Task: estimate the DFT-PBEsol result for the (11-20) surface plane of Pb₄CdSTe₄ (R-3m) (4.4 Å film).
Answer: ionization potential 4.90 eV